DFT results

crystal & case & theory & remark & result \\
\hline
F at the grain boundary of a Σ7 (321)[-111] symmetric tilt bicrystal of bcc Mo & interstitial, 5.38 solute atoms per nm² & PBEsol + Landauer transport & the same calculation in r2SCAN missed its lab check on pure metals' clean boundaries; may not be converged & Δγ$_{GB}$ (specific resistance change from the clean GB) 0.306 fΩ m²; RA product 1.04 fΩ m²; mean electron reflection probability 56.3 %; Landauer conductance per unit area 0.5383 ×10¹⁵ S/m² \\
O at the Σ5 (310)[001] symmetric tilt grain boundary in fcc Cu & interstitial, 2.47 solute atoms per nm² & LAK + Landauer transport & the same calculation in r2SCAN missed its lab check on pure metals' clean boundaries & Δγ$_{GB}$ (specific resistance change from the clean GB) 0.329 fΩ m²; RA product 0.486 fΩ m²; mean electron reflection probability 35.7 %; Landauer conductance per unit area 0.7344 ×10¹⁵ S/m² \\
Σ3 (112)[1-10] symmetric tilt grain boundary of CsCl-structured NiAl with substitutional Si on Ni sites & 1.24 solute atoms per nm² & LAK + Landauer transport & the same calculation in r2SCAN missed its lab check on pure metals' clean boundaries; may not be converged & Δγ$_{GB}$ (specific resistance change from the clean GB) 0.074 fΩ m²; RA product 0.380 fΩ m²; mean electron reflection probability 28.4 %; Landauer conductance per unit area 0.7482 ×10¹⁵ S/m² \\
Cl at the 70° (10 -6 -4 1)/(8 -6 -2 -9) asymmetric GB in hcp Ru & lowest arrangement found, 3.97 solute atoms per nm² & PBEsol + Landauer transport & the same calculation in r2SCAN missed its lab check on pure metals' clean boundaries; the solute changed the boundary's structure & Δγ$_{GB}$ (specific resistance change from the clean GB) 0.228 fΩ m²; RA product 0.991 fΩ m²; average electron reflection coefficient, incident from the (10 -6 -4 1) grain 58.4 %; average electron reflection coefficient, incident from the (8 -6 -2 -9) grain 63.4 %; Landauer conductance per unit area 0.6144 ×10¹⁵ S/m² \\
interstitial O at the Σ3 (111)[1-10] symmetric tilt grain boundary in CsCl-type RuAl & 1.62 solute atoms per nm² & PBEsol + Landauer transport & the same calculation in r2SCAN missed its lab check on pure metals' clean boundaries; may not be converged & Δγ$_{GB}$ (specific resistance change from the clean GB) -0.31 fΩ m²; RA product 1.19 fΩ m²; mean electron reflection probability 62.2 %; Landauer conductance per unit area 0.5236 ×10¹⁵ S/m² \\
P at the Σ5 [001] symmetric tilt grain boundary with (210) boundary plane in fcc Rh & interstitial, 3.1 solute atoms per nm² & r2SCAN + Landauer transport & this method missed its lab check on pure metals' clean boundaries; may not be converged & Δγ$_{GB}$ (specific resistance change from the clean GB) 0.080 fΩ m²; RA product 0.389 fΩ m²; mean electron reflection probability 47.8 %; Landauer conductance per unit area 1.229 ×10¹⁵ S/m² \\
Cl at the Σ5 (210)[001] symmetric tilt grain boundary in fcc Ir & substituting for Ir, 6.05 solute atoms per nm² & LAK + Landauer transport & the same calculation in r2SCAN missed its lab check on pure metals' clean boundaries & Δγ$_{GB}$ (specific resistance change from the clean GB) 0.359 fΩ m²; RA product 0.846 fΩ m²; mean electron reflection probability 63.1 %; Landauer conductance per unit area 0.7458 ×10¹⁵ S/m² \\
interstitial O at the Σ5 (310)[001] symmetric tilt grain boundary in L12 Al3Sc & 0.95 solute atoms per nm² & LAK + Landauer transport & the same calculation in r2SCAN missed its lab check on pure metals' clean boundaries; may not be converged & Δγ$_{GB}$ (specific resistance change from the clean GB) 0.060 fΩ m²; RA product 1.87 fΩ m²; mean electron reflection probability 51.9 %; Landauer conductance per unit area 0.2777 ×10¹⁵ S/m² \\
B substituting for Si at the Σ3 (112)[1-10] symmetric tilt grain boundary in fluorite CoSi2 & 0.96 solute atoms per nm² & r2SCAN + Landauer transport & this method missed its lab check on pure metals' clean boundaries; may not be converged & Δγ$_{GB}$ (specific resistance change from the clean GB) 0.080 fΩ m²; RA product 1.79 fΩ m²; mean electron reflection probability 59.2 %; Landauer conductance per unit area 0.3307 ×10¹⁵ S/m² \\